DFT results

Within DFT (PBEsol), ordered In0.5Al0.5N [#156] is found to have a maximum phonon frequency at Γ (simulation cell) of 704.6 cm^-1.
Within PET-OMAD-S (machine-learned potential), Pb2TaScGe2 [#5] is found to have a maximum phonon frequency at Γ (simulation cell) of 254.8 cm^-1.
Within DFT-LDA, ferroelectric LiTaO3 [R3c] is found to have a maximum phonon frequency at Γ (simulation cell) of 920.5 cm^-1.
Pb4Se3S [Pm-3m] was studied in PET-OMAD-S (machine-learned potential), where its maximum phonon frequency at Γ (simulation cell) equals 83.22 cm^-1.
ordered PbTe0.5Se0.5 [#123] was studied in MACE-MPA-0 (machine-learned potential), where its maximum phonon frequency at Γ (simulation cell) equals 82.27 cm^-1.
Within DFT (PBEsol), SnTiSi8C10 [#160] is found to have a maximum phonon frequency at Γ (simulation cell) of 930.9 cm^-1.
ordered In0.5Al0.5P0.75As0.25 [#8] was studied in r2SCAN meta-GGA, where its maximum phonon frequency at Γ (simulation cell) equals 429.4 cm^-1.
Within DFT (PBE), ordered Hf0.5Zr0.5Si0.5Ge0.5O4 [#119] is found to have a maximum phonon frequency at Γ (simulation cell) of 934.9 cm^-1.
ordered TiSn0.5Si0.5O4 [#119] was studied in SevenNet-0 (machine-learned potential), where its maximum phonon frequency at Γ (simulation cell) equals 899.2 cm^-1.
ordered Cd0.25Mg0.75Se [#215] was studied in DFT (PBE), where its maximum phonon frequency at Γ (simulation cell) equals 289.9 cm^-1.
ordered In0.25Al0.25Ga0.5Sb [#25] was studied in DFT (PBE), where its maximum phonon frequency at Γ (simulation cell) equals 305.6 cm^-1 and its formation energy referenced to the Pmm2 phases of InGa3Sb4 and InAl3Sb4 equals 3.006 meV atom⁻¹.
ordered Al0.75Ga0.25As [#215] was studied in GFN1-xTB (tight binding), where its maximum phonon frequency at Γ (simulation cell) equals 340.0 cm^-1 and its formation energy referenced to the F-43m phases of GaAs and AlAs equals -22.49 meV atom⁻¹.
Within MACE-MPA-0 (machine-learned potential), Cu3Ca2O5 [#71] is found to have a maximum phonon frequency at Γ (simulation cell) of 556.2 cm^-1.
Within SevenNet-l3i5+D3(BJ) (machine-learned potential), Al4YN5 [#71] is found to have a maximum phonon frequency at Γ (simulation cell) of 839.0 cm^-1.
CdHgTe2 [P-4m2] was studied in DFT (PBEsol), where its maximum phonon frequency at Γ (simulation cell) equals 158.1 cm^-1 and its formation energy referenced to the F-43m phases of HgTe and CdTe equals 5.484 meV atom⁻¹.
zinc-blende gallium(III) phosphide [#216] was studied in SevenNet-l3i5 (machine-learned potential), where its maximum phonon frequency at Γ (simulation cell) equals 325.9 cm^-1.
Within PBE+D3(BJ), Si2CO2 [#119] is found to have a maximum phonon frequency at Γ (simulation cell) of 954.6 cm^-1.
Within r2SCAN meta-GGA, AlB3P4 [P-43m] is found to have a maximum phonon frequency at Γ (simulation cell) of 706.4 cm^-1 and a formation energy referenced to the F-43m phases of AlP and BP of 271.7 meV atom⁻¹.
ordered Cd0.75Zn0.25Te [#215] was studied in SevenNet-0 (machine-learned potential), where its maximum phonon frequency at Γ (simulation cell) equals 145.7 cm^-1.
Within PET-OMAD-S (machine-learned potential), Al3GaN4 [Cm] is found to have a maximum phonon frequency at Γ (simulation cell) of 704.7 cm^-1.
Within DFT (PBE), ordered Si0.75Ge0.25 [#115] is found to have a maximum phonon frequency at Γ (simulation cell) of 477.5 cm^-1 and an enthalpy of mixing ΔH_mix with respect to pure Fd-3m germanium and Fd-3m silicon of 14.21 meV atom⁻¹.
Within rigid-ion Morse (force field), strontium titanium oxide [#160] (remark: doubtful: this method may have relaxed the cell to another structure than the given one) is found to have a maximum phonon frequency at Γ (simulation cell) of 858.3 cm^-1.
VMgSbO6 [#8] was studied in PET-OMAD-S (machine-learned potential), where its maximum phonon frequency at Γ (simulation cell) equals 916.5 cm^-1.
AlGa3P4 [P-43m] was studied in GFN1-xTB (tight binding), where its maximum phonon frequency at Γ (simulation cell) equals 361.1 cm^-1 and its formation energy referenced to the F-43m phases of GaP and AlP equals -34.48 meV atom⁻¹.
Ag3Li [#225] was studied in DFT (PBEsol) (remark: doubtful), where its maximum phonon frequency at Γ (simulation cell) equals 325.5 cm^-1.
ordered HgTe0.75Se0.25 [#215] was studied in DFT (PBE), where its maximum phonon frequency at Γ (simulation cell) equals 135.7 cm^-1 and its formation energy referenced to the F-43m phases of HgTe and HgSe equals 7.827 meV atom⁻¹.
ordered Zn0.75Hg0.25Te [#215] was studied in Stillinger-Weber (force field), where its maximum phonon frequency at Γ (simulation cell) equals 270.7 cm^-1 and its formation energy referenced to the F-43m phases of HgTe and ZnTe equals 5.955 meV atom⁻¹.
LaAgMg2 [#225] was studied in DFT (PBEsol), where its maximum phonon frequency at Γ (simulation cell) equals 230.0 cm^-1, its Poisson's ratio (Voigt–Reuss–Hill average) equals 0.337, its isotropic aggregate V_P equals 3.718 km s⁻¹, its transverse wave speed c_T in a polycrystalline solid equals 1.846 km s⁻¹ and its Debye temperature from elastic constants equals 217.0 K.
tribarium silicate [#140] was studied in DFT (PBEsol), where its maximum phonon frequency at Γ (simulation cell) equals 882.2 cm^-1.
Pb4TeSe3 [Pm-3m] was studied in GFN1-xTB (tight binding), where its maximum phonon frequency at Γ (simulation cell) equals 111.1 cm^-1 and its formation energy referenced to the Fm-3m phases of PbSe and PbTe equals 33.23 meV atom⁻¹.
A 2D sheet of PtSeS was studied in PET-OMat-S (machine-learned potential), where its maximum phonon frequency at Γ (simulation cell) equals 320.5 cm^-1.
Within PET-OMat-S+D3(BJ) (machine-learned potential), ordered CdTe0.5Se0.5 [#115] is found to have a maximum phonon frequency at Γ (simulation cell) of 173.3 cm^-1 and a formation energy referenced to the F-43m phases of CdTe and CdSe of 11.27 meV atom⁻¹.